Simulation summary

RPBE gives Ti_3/NH-TiN(111) (full NH layer on the next N sites) (lowest-energy configuration found, surface reaction allowed) (remark: the same calculation in r2SCAN+rVV10 missed its lab check; it reacts with the surface, and a lower structure may well be missing; an idealized termination) a −E_form per atom of the adsorbed cluster, relative to isolated adatoms (positive = stable) of 1.25 eV, an excess energy per atom relative to the bulk metal of -1.12 eV and an E_bind per atom, free-atom reference (positive = stable) of 5.93 eV.
r2SCAN+rVV10 predicts that W_6/α-cristobalite SiO2(101), F coverage 4.9 per nm² (most stable structure located, not reacted with the substrate) (remark: this method missed its lab check; rests on an intact structure that is metastable against reacting with the surface) has a −E_form per atom of the adsorbed cluster, relative to isolated adatoms (positive = stable) of 4.39 eV, a detachment energy of one atom to an isolated adatom of 5.66 eV, an excess energy per atom relative to the bulk metal of 3.70 eV, an E_bind per atom, free-atom reference (positive = stable) of 4.65 eV and a fragmentation energy into adsorbed clusters of 3 and 3 atoms of 8.57 eV.
r2SCAN+rVV10 predicts that a 4-atom Pt cluster on bare GaN(10-10) (lowest form found, unreacted with the surface) (remark: this method missed its lab check) has a −E_form per atom of the adsorbed cluster, relative to isolated adatoms (positive = stable) of 0.71 eV, a detachment energy of one atom to an isolated adatom of 1.21 eV, an excess energy per atom relative to the bulk metal of 1.32 eV, an E_bind per atom, free-atom reference (positive = stable) of 4.79 eV and a fragmentation energy into adsorbed clusters of 2 and 2 atoms of 1.56 eV.
PBEsol predicts that Al_2 on clean InP(110) (most stable structure located, not reacted with the substrate) (remark: the same calculation in r2SCAN+rVV10 missed its lab check; may include a change of the surface itself; the flat form isn't level) has a −E_form per atom of the adsorbed cluster, relative to isolated adatoms (positive = stable) of 0.13 eV and a detachment energy of one atom to an isolated adatom of 0.26 eV.
rev-vdW-DF2 predicts that the Cu_3 cluster on fluorinated α-Al2O3(0001) (15.3 bridging F/nm²) (most stable structure located, not reacted with the substrate) (remark: the same calculation in r2SCAN+rVV10 missed its lab check) has a −E_form per atom of the adsorbed cluster, relative to isolated adatoms (positive = stable) of 1.20 eV, a detachment energy of one atom to an isolated adatom of 1.37 eV, an excess energy per atom relative to the bulk metal of 2.29 eV and an E_bind per atom, free-atom reference (positive = stable) of 1.30 eV.
PBEsol predicts that the Ir_6 cluster on the clean wurtzite ZnO(10-10) surface (most stable structure located, not reacted with the substrate) (remark: the same calculation in r2SCAN+rVV10 missed its lab check; a larger cell may hold a lower, longer shape; rests on an intact structure that is metastable against reacting with the surface) has a −E_form per atom of the adsorbed cluster, relative to isolated adatoms (positive = stable) of 2.78 eV, a detachment energy of one atom to an isolated adatom of 3.63 eV, an excess energy per atom relative to the bulk metal of 2.52 eV, an E_bind per atom, free-atom reference (positive = stable) of 5.86 eV and a fragmentation energy into adsorbed clusters of 4 and 2 atoms of 4.33 eV.
r2SCAN+rVV10 gives a 6-atom Ni cluster on bare W-terminated WC(0001) (most stable structure located, not reacted with the substrate) (remark: this method missed its lab check; a larger cell may hold a lower, longer shape) a −E_form per atom of the adsorbed cluster, relative to isolated adatoms (positive = stable) of 0.27 eV, a detachment energy of one atom to an isolated adatom of 0.49 eV, an excess energy per atom relative to the bulk metal of 0.02 eV, an E_bind per atom, free-atom reference (positive = stable) of 4.82 eV, a fragmentation energy into adsorbed clusters of 4 and 2 atoms of 0.79 eV and a fragmentation energy into adsorbed clusters of 3 and 3 atoms of 0.60 eV.
PBEsol gives a 3-atom Ag cluster on bare β-Si3N4(0001) (most stable structure located, not reacted with the substrate) (remark: the same calculation in r2SCAN+rVV10 missed its lab check; the surface is metastable, as it has a lower form; the flat form isn't level) a −E_form per atom of the adsorbed cluster, relative to isolated adatoms (positive = stable) of 0.16 eV, a detachment energy of one atom to an isolated adatom of 0.19 eV, an excess energy per atom relative to the bulk metal of 0.50 eV and an E_bind per atom, free-atom reference (positive = stable) of 2.59 eV.